At the hybrid DFT (HSE06) level, a Ga DB backed by three N atoms near the Al0.25Ga0.75N(0001)/Al2O3 interface (0.9 Å into the Al0.25Ga0.75N from interface 1, the Ga face, (0001), of Al0.25Ga0.75N against Al2O3, total charge 0, reaction: Ga• + HF → Ga-F + H) (remark: one path at one site in one model; the released atom ends up bonded, not free; not checked against measurements) shows an activation energy for the reverse reaction, Ea,r of 0.60 eV.